DFT results

clean W(110), reaction HfCl4 → HfCl3* + Cl* at a full inhibitor layer of butanethiol (bound by BuSH → C4H9* + S* + ½ H2; 2.7 per nm²), 1.48 nm² cell / rev-vdW-DF2//r2SCAN+rVV10 (remark: not checked against measurements; the inhibitors move aside, over an unknown barrier) / reaction energy (from the separated reactants to the adsorbed products) -0.67 eV
reduced-density amorphous InGaZnO4 (ρ = 5.24 g cm⁻³), O atom (of those within 4 Å) whose 1s level changes most at an O vacancy (charge 0) / LAK with a full core hole on r2SCAN geometries (remark: such values missed their lab check; a learned potential made the glass; some sites include a lasting rearrangement of the glass) / shift of the onset of the O K-edge absorption (relative to the same atom without the defect, mean over 17 sites) -0.21 eV / shift of the onset of the O K-edge absorption (relative to the same atom without the defect, lowest of 17 sites) -0.74 eV / shift of the onset of the O K-edge absorption (relative to the same atom without the defect, highest of 17 sites) 0.64 eV / scatter (1σ) of the shift of the onset of the O K-edge absorption (over 17 sites) 0.35 eV / shift of the onset of the O K-edge absorption (relative to the same atom without the defect, mean over the 4 sites where it's bonded to 1 In and 2 Ga) -0.07 eV / shift of the onset of the O K-edge absorption (relative to the same atom without the defect, mean over the 3 sites where it's bonded to 1 In, 1 Ga and 1 Zn) -0.17 eV
gaseous SiN, name: silicon mononitride / ωB97M-V//ωB97X-D3(BJ) / change in the cation's energy on relaxing from the neutral's geometry -0.39 eV / change in the anion's energy on relaxing from the neutral's geometry -0.01 eV
carbon-depositing step CHC* → CH* + C* on mixed aluminum/scandium-terminated Al3Sc(111) / harmonic transition-state theory on r2SCAN+rVV10//rev-vdW-DF2 (remark: the same calculation in rev-vdW-DF2 missed its lab check on barriers) / log10 of the forward rate constant in s⁻¹ (200 °C) -0.1 / log10 of the forward rate constant in s⁻¹ (300 °C) 2.2 / log10 of the forward rate constant in s⁻¹ (400 °C) 3.9